| crystal | space group | system | theory | remark | result | measured |
|---|---|---|---|---|---|---|
| TlAsS2 | P-1, triclinic | sheet, 1 monolayer | HSE12 | - | calculated minimum direct band gap 2.389 eV | bulk TlAsS2 (lorandite, P21/c): band gap = 1.8 eV |
| ZnSbI | Cmcm | sheet, 1 layer | DFT (LDA) | - | calculated minimum direct band gap 0.602 eV | - |
| Hf3V2Se9Te | P3m1, trigonal | - | BEEF-vdW | doubtful | average DOS within approximately ±0.4 eV of the Fermi level 0.423 states/eV per atom; spin polarisation in the vicinity of the Fermi level -6.28 %; largest atomic spin magnetic moment 1.435 Bohr magnetons | - |
| MoRu2Al | P4/mmm, tetragonal | (110) surface, film 6.3 angstroms in thickness | DFT-PBEsol | - | work function Φ 4.84 eV | - |
| AlBNP | P3m1, trigonal | - | WC | - | calculated E_gap 1.17 eV | - |
| zinc-blende InSb | F-43m | Cd substituting for In, 1 in 16 | DFT-PBEsol | - | calculated ε(lowest unoccupied) − ε(highest occupied) 0.000 eV | - |
| HgZnSTe | P2 | Bi substituting for Te (next to 1 Hg and 3 Zn), 1 in 6 | SOGGA | doubtful: it includes the strain energy of another functional's geometry | substitution energy 1.48 eV | - |
| Mg6NiO8 | Fm-3m, cubic | Ni_Mg⁰ defect, 30-atom host supercell | PBEsol+DMFT | - | maximum long-time d-shell magnetic moment in the paramagnetic phase 1.863 Bohr magnetons; largest instantaneous d-shell magnetic moment 1.899 Bohr magnetons | - |
| Sc2BiSbTe6 | - | P_Te defect (site 1 of 6) in a sheet, on 1 of 12 sublattice sites | DFT-PBEsol | - | largest atomic spin magnetic moment 0.175 Bohr magnetons | - |
| Ag5Al7 | Pm, monoclinic | C_i⁰ defect, Al-rich case, periodic cell with 24 atoms | PET-MAD-S 1.6 (machine-learned potential) | - | ΔE_f 1.31 eV | - |
| Fe7Co | I4/mmm | (100) surface, 7.9 Å film | DFT-HSE06 | - | calculated E_gap 0.00 eV | - |
| InGa5Al4P6Sb4 | C2 | - | DFT-r2SCAN | - | formation energy from the elements -0.38 eV atom⁻¹ | - |